We ran LDA on WMoAs2I2 in Pm (remark: doubtful: it includes the strain energy of another functional's geometry) and found that its formation energy is -0.07 eV per atom. We ran PET-OMat-S (machine-learned potential) on tetratin triphosphide (Sn4P3) in R-3m, No. 166 and found that its formation energy is -0.05 eV per atom. We ran RPBE on WC-type vanadium mononitride and found that its mean Fermi velocity is 2.420 10⁵ m/s. When Ge1 Sb4 Sn1 Te8 in P2/m, No. 10 is calculated with LDA (remark: doubtful: it includes the strain energy of another functional's geometry), the formation energy is -0.11 eV per atom. When Al1 B3 N4 in P3m1, No. 156 is calculated with HSE06@PBE, the calculated smallest direct gap is 6.499 eV. We ran HSE06@PBE on ordered Ga0.4Al0.6Sb in Cm, No. 8 and found that its calculated widest gap near the Fermi level is 1.313 eV and its calculated gap between filled and empty levels is 1.313 eV. When Al4 As8 In6 P1 Sb1 in P1, No. 1 is calculated with r2SCAN+D3(BJ) (remark: doubtful: it includes the strain energy of another functional's geometry), the formation energy is -0.42 eV per atom. When a Pb-for-Ag substitution (Pb_{Ag}) (next to 6 Br) in ordered AgBr0.75Cl0.25 in Pm-3m, No. 221 (substituted fraction x = 1/16) is calculated with r2SCAN, the calculated widest gap near the Fermi level is 1.512 eV and the calculated gap between filled and empty levels is 0.000 eV. When the ordered Hf0.5Ti0.5Si(11-20) surface in R-3m, No. 166 (slab thickness = 5.7 Å) is calculated with PBE, the work function is 4.44 eV. When a 2D sheet of GST-124 (GeSb2Te4) in R3m, No. 160 (1L nanosheet) is calculated with r2SCAN (remark: doubtful), the ionization energy is 5.20 eV. We ran Stillinger-Weber (force field) on Cd1 Hg3 Se2 Te2 in Cmm2, No. 35 and found that its shear modulus (Hill average) is 17.95 GPa, its Young's modulus (Hill average) is 47.73 GPa, its Poisson's ratio (Hill average) is 0.329, its longitudinal speed of sound in a polycrystal is 3.048 km/s, its transverse speed of sound in a polycrystal is 1.538 km/s and its elastic Debye temperature is 163.7 K. When a (11-20) slab of zinc silicon nitride (ZnSiN2) in P3m1, No. 156 (slab thickness = 7.7 Å) is calculated with r2SCAN+D3(BJ), the ionization energy is 5.27 eV.